RPBE//r²SCAN+rVV10 gives the reaction Ga(CH3)3(g) → Ga(CH3)2* + CH3* (dissociative adsorption; Ga(CH3)2 goes to the Sb atom and CH3 to the Ga atom) at two bonded surface atoms (bare Ga and bare Sb) on GaSb(110) clean surface (in-plane supercell area 1.58 nm²) (remark: r2SCAN+rVV10 missed its lab check on barriers) an activation barrier (from the adsorbed state) of 0.30 eV, a transition-state energy (relative to the separated reactants) of 0.49 eV, a reverse barrier of 0.53 eV and an overall barrier (largest rise from any state to a later one) of 0.49 eV.

DD-r²SCAN predicts that interstitial Ta in zinc-blende GaAs (space group F-43m) (net spin 3 μB at charge +2 and 2 μB at charge +1) has a transition level above valence band (+2/+1) of 0.88 eV and a transition level below conduction band (+2/+1) of 0.47 eV.

LDA predicts that a bilayer of GaSe-type Ga2SeTe (Te-Ga-Ga-Se from the bottom) on ZrSe2 in AbC AbbA stacking (site order bottom to top, uppercase = anion, coherently strained layers) (remark: not checked against measurements; rough, as the gap is nearly or fully closed) has a valence band maximum relative to the vacuum above of -5.192 eV and a conduction band minimum relative to the vacuum above of -5.249 eV.

transition-state theory on HSE06-D3(BJ)//r²SCAN+rVV10 gives the reaction Ge-H* + BCl3 → Ge-Cl* + BHCl2 (ligand's swap with surface hydrogen) on H-saturated Ge(100)-(2×1) dimer surface, one H per dimer atom (in-plane supercell area 1.28 nm²) (remark: not checked against measurements) a log10 of the rate of crossing the barrier in s⁻¹ (from the gas at 1 Torr, per free site, 100 °C) of 0.0, a log10 of the rate of crossing the barrier in s⁻¹ (from the gas at 1 Torr, per free site, 200 °C) of 0.4, a log10 of the rate of crossing the barrier in s⁻¹ (from the gas at 1 Torr, per free site, 300 °C) of 0.6, a log10 of the rate of crossing the barrier in s⁻¹ (from the gas at 1 Torr, per free site, 400 °C) of 0.8, a log10 of the rate constant of crossing the barrier in s⁻¹ (from the adsorbed state, 100 °C) of 6.3 and a log10 of the rate constant of crossing the barrier in s⁻¹ (from the adsorbed state, 200 °C) of 7.7.

PBEsol ΔSCF on r²SCAN+rVV10 geometries predicts that an F atom (bonded to Si; one of 2 alike) of intact adsorbed SiF2 on bare (111)-oriented copper surface (1.14 nm⁻² coverage) (remark: its lab check passed, but had no case like this) has a core-level F 1s binding energy (from the Fermi level, calibrated to one measured line) of 685.51 eV.

ωB97M-V/C-PCM//B3LYP-D4 gives the aqueous oxidation of the Si-Si bond of SiH(OH)-Si on an edge of a ten-atom cage cut from silicon and capped with H, as on a (100) face (a cluster model of silicon) by ClO⁻ (3 further explicit waters, etchant at 1 mol/L, multistep oxidation) (remark: this method missed its lab check; the change with temperature is unreliable; only the oxidant's O transfer was searched, and its Cl transfer may be much faster) a log10 of the Eyring rate per bond in s⁻¹ (80 °C, 1 mol/L of etchant) of 5.8.

HSE06 predicts that a defect pair of carbon incorporated on the nitrogen sublattice and carbon incorporated on the nitrogen sublattice in h-BN (at the measured lattice, charge +1, spin 1/2, about C2v symmetry, nucleus: C with 3 B at 1.51 to 1.54 Å, part of the defect and with the most spin, mean of 2 alike) has a principal ¹³C hyperfine value (smallest in size) of -10.2 MHz, a principal ¹³C hyperfine value (middle in size) of -11.1 MHz, a principal ¹³C hyperfine value (largest in size) of 61.0 MHz and a core-polarization part of the isotropic ¹³C hyperfine coupling of -26.4 MHz.

LAK on r²SCAN geometries predicts that an O atom (bonded to 2 In and 1 Zn; 3.10 Å from the defect) at an O vacancy (charge +2; the missing O was bonded to 1 In, 1 Ga and 1 Zn; nearest metals Zn at 2.7 Å, Zn at 2.7 Å, Ga at 2.8 Å, In at 3.1 Å and Ga at 3.6 Å) in amorphous In-Ga-Zn-O (In:Ga:Zn = 2:1:2) (remark: such values missed their lab check; a learned potential made the glass; includes a lasting rearrangement of the glass) has a quadrupole coupling C_Q of ¹⁷O of 4.20 MHz.

r²SCAN+rVV10 gives HNMe2 adsorbed on fluorinated α-Al2O3(0001), with 5.1 terminal F and 5.1 bridging F per nm² (non-dissociative adsorption, θ = 0.73 nm⁻²) (remark: a bond of the surface opens) a shortest bond from adsorbate N to surface Al of 1.98 Å, a shortest hydrogen bond (N-H···F, from the adsorbate's H to the acceptor) of 1.96 Å, a largest change in C-N bond length on adsorption of 0.041 Å and a largest change in C-H bond length on adsorption of -0.013 Å.

r²SCAN predicts that manganese on a lattice site in W (space group Pm-3n) (lowest-energy inequivalent site) (remark: not checked against measurements) has a solution energy (against bulk Mn) of 0.40 eV.

r²SCAN ΔSCF on r²SCAN+rVV10 geometries predicts that a C atom (bonded to H and 2 C, and to Ta of the surface; C-C 1.38 to 1.46 Å, C-surface Ta 2.74 Å; one of 2 alike) of intact adsorbed CoCp2 on TaN(100) (cubic, clean, distorted) (0.65 nm⁻² coverage) (remark: its lab check passed, but had no case like this; the thin slab distorts; the surface is metastable, as it has a lower form; partly dissociated, with a bond stretched by over 18%; the slab is probably too thin, so it may be 0.4 eV off) has a core-level C 1s binding energy (from the Fermi level, calibrated to one measured line) of 284.51 eV.

r²SCAN predicts that a defect pair of aluminum incorporated on the gallium sublattice and the nitrogen self-interstitial in wurtzite GaN (space group P6_3mc) (charge +3, C3v symmetry, local vibrational mode: the 2nd highest of 6, 2-fold degenerate) (remark: may lie within the host's longitudinal optical band) has a share of the mode's kinetic energy (on an N 1.86 Å from the defect's Al, the highest in share of 3 such) of 0.19, a share of the mode's kinetic energy (on an N 1.86 Å from the defect's Al, the 2nd highest in share of 3 such) of 0.19, a share of the mode's kinetic energy (on the defect's Al) of 0.19 and a share of the mode's kinetic energy (on an N 1.86 Å from the defect's Al, the 3rd highest in share of 3 such) of 0.19.

BEEF-vdW on rev-vdW-DF2 geometries predicts that an ordered monolayer of the alkyne C20H38 (R-C≡CH → RCC* + ½ H2, R = octadecyl) on bare Ir(111) (3.93 molecules per nm², 1 per cell) (remark: not checked against measurements; a thicker slab probably binds a little more strongly) has a reaction energy per molecule (from the uncoated surface and the gas, negative if favourable) of -2.45 eV.

HSE06 gives C on Si's site with added H near the interface of SiO2 on Si0.75Ge0.25(001) strained to Si (3.5 Å into the Si0.75Ge0.25 from interface 1) (remark: one site in one model) a net spin moment (charge state +1) of 0.00 μB.

PBEsol gives the band of the O-H stretch of weakly hydrogen-bonded OH bonded to Hf and Si (one mode per cell) at the reacting site after the step O-HfCl3* + H2Se → O-HfCl2(SeH)* + HCl (earlier: HfCl4 binds at O-H and loses Cl as HCl) on hydroxylated α-cristobalite SiO2(101) (single silanols, 4.9 OH/nm²) (1.6 nm² per periodic cell) (remark: not checked against measurements; the product may have lower forms; rough, from few k-points) an infrared intensity (per cell, summed over both in-plane directions) of 750 km/mol.

RPBE//rev-vdW-DF2 gives SiH3SiH2SiH2 adsorbed on Si-terminated MnP-type RhSi(011) (axes b < a < c) precovered with 12.6 Si per nm² (slab cell with a surface area of 1.58 nm²) (remark: the same calculation in rev-vdW-DF2 missed its lab check on clean surfaces; the search may have missed a lower arrangement of the layer) a formation energy (against SiH4(g) and H2(g)) of 0.02 eV and a change in adsorption energy from the clean surface (positive if weaker) of 0.49 eV.